perovskite cell of 8 SrTiO₃ units with co-substitution of 1 Sr by Ba and 1 Ti by Zr, one quasi-random cell, stress-free, space group R3, pseudocubic axes a ≤ b ≤ c by DFT (PBEsol) (remark: not checked against measurements; omits the quantum motion that keeps real SrTiO3 non-polar; includes local shifts around the defects) => mean polar off-centring of titanium along the a axis 0.079 Å, average Ti polar off-centering along b 0.079 Å, average polar shift of Ti in the c direction 0.079 Å
perovskite cell of 8 BaTiO₃ units with co-substitution of 4 Ba by La and 4 Ti by Sc, one quasi-random cell, stress-free, space group Cc, pseudocubic axes a ≤ b ≤ c by DFT (PBEsol) (remark: not checked against measurements; includes local shifts around the defects) => mean polar off-centring of titanium along the a axis 0.075 Å, average Ti polar off-centering along b 0.075 Å, average polar shift of Ti in the c direction 0.084 Å
Sr₅Ti₄O₁₃ in the Ruddlesden-Popper structure with 2 substitutional Ba on the Sr sublattice per 2-formula-unit cell, lowest arrangement found, stress-free, space group Cm, the ideal Ruddlesden-Popper cell's axes a ≤ b by r2SCAN+rVV10 (remark: not checked against measurements; functionals disagree on whether it's polar; includes local shifts around the defects) => mean polar off-centring of titanium along the a axis 0.024 Å, average Ti polar off-centering along b 0.024 Å, average polar shift of Ti in the c direction 0.005 Å
anatase TiO2 with 4 V for Ti and 1 Ti vacancy in 16 formula units, lowest arrangement found, stress-free, space group C2, the ideal anatase cell's axes a ≤ b by DFT (PBEsol) (remark: not checked against measurements; includes local shifts around the defects) => mean polar off-centring of titanium along the a axis 0.004 Å, average Ti polar off-centering along b 0.004 Å, average polar shift of Ti in the c direction 0.000 Å
Ruddlesden-Popper Sr5Ti4O13 with 1 La for Sr and 1 Sc for Ti in 2 formula units, lowest arrangement found, stress-free, space group P1, the ideal Ruddlesden-Popper cell's axes a ≤ b by DFT-LDA (remark: not checked against measurements; includes local shifts around the defects) => mean polar off-centring of titanium along the a axis 0.006 Å, average Ti polar off-centering along b 0.015 Å, average polar shift of Ti in the c direction 0.012 Å
8-formula-unit perovskite CaTiO₃ cell containing 1 Mg and 2 Nb in place of Ti atoms, lowest arrangement found, stress-free, space group P1, pseudocubic axes a ≤ b ≤ c by DFT-LDA (remark: not checked against measurements; includes local shifts around the defects) => mean polar off-centring of titanium along the a axis 0.007 Å, average Ti polar off-centering along b 0.001 Å, average polar shift of Ti in the c direction 0.037 Å
perovskite-type BaTiO₃ in which lead replaces 6 of the barium atoms in 8 formula units, one quasi-random cell, stress-free, space group P4mm, pseudocubic axes a ≤ b ≤ c by DFT-LDA (remark: not checked against measurements; includes local shifts around the defects) => mean polar off-centring of titanium along the a axis 0.000 Å, average Ti polar off-centering along b 0.000 Å, average polar shift of Ti in the c direction 0.227 Å
perovskite cell of 8 BaTiO₃ units with co-substitution of 4 Ba by Sr and 4 Ti by Hf, one quasi-random cell, stress-free, space group P1, pseudocubic axes a ≤ b ≤ c by r2SCAN+rVV10 (remark: not checked against measurements; includes local shifts around the defects) => mean polar off-centring of titanium along the a axis 0.059 Å, average Ti polar off-centering along b 0.053 Å, average polar shift of Ti in the c direction 0.061 Å
anatase TiO₂ co-doped with 3 Ta and 1 Li on Ti sites per 16 formula units, lowest arrangement found, stress-free, space group Pmm2, the ideal anatase cell's axes a ≤ b by DFT-LDA (remark: not checked against measurements; includes local shifts around the defects) => mean polar off-centring of titanium along the a axis 0.000 Å, average Ti polar off-centering along b 0.000 Å, average polar shift of Ti in the c direction 0.037 Å, ionic polarisation using formal charges 2.4 μC/cm²
anatase TiO₂ co-doped with 2 Zn and 4 Sb on Ti sites per 12 formula units, lowest arrangement found, stress-free, space group Cc, the ideal anatase cell's axes a ≤ b by DFT-LDA (remark: not checked against measurements; includes local shifts around the defects) => mean polar off-centring of titanium along the a axis 0.000 Å, average Ti polar off-centering along b 0.002 Å, average polar shift of Ti in the c direction 0.016 Å, ionic polarisation using formal charges 2.1 μC/cm²
perovskite cell of 8 CaTiO₃ units with co-substitution of 1 Ca by Na and 1 Ti by Nb, one quasi-random cell, stress-free, space group P1, pseudocubic axes a ≤ b ≤ c by DFT-LDA (remark: not checked against measurements; the perovskite cell's tilts and polarity may come from its cation order; includes local shifts around the defects) => mean polar off-centring of titanium along the a axis 0.009 Å, average Ti polar off-centering along b 0.005 Å, average polar shift of Ti in the c direction 0.053 Å
rutile TiO2 with 2 Ga for Ti and 1 Mo for Ti in 16 formula units, lowest arrangement found, stress-free, space group Cm, the ideal rutile cell's axes a ≤ b by r2SCAN+rVV10 (remark: not checked against measurements; functionals disagree on whether it's polar; undoped rutile TiO2 comes out much too soft; includes local shifts around the defects) => mean polar off-centring of titanium along the a axis 0.008 Å, average Ti polar off-centering along b 0.008 Å, average polar shift of Ti in the c direction 0.015 Å
TiO₂:Zn,Ta (rutile, 1 Zn_Ti + 2 Ta_Ti in 16 f.u.), lowest arrangement found, stress-free, space group Cm, the ideal rutile cell's axes a ≤ b by DFT (PBEsol) (remark: not checked against measurements; the rutile cell can't hold a distortion that may lower it; functionals disagree on how polar it is; undoped rutile TiO2 comes out much too soft; includes local shifts around the defects) => mean polar off-centring of titanium along the a axis 0.010 Å, average Ti polar off-centering along b 0.010 Å, average polar shift of Ti in the c direction 0.040 Å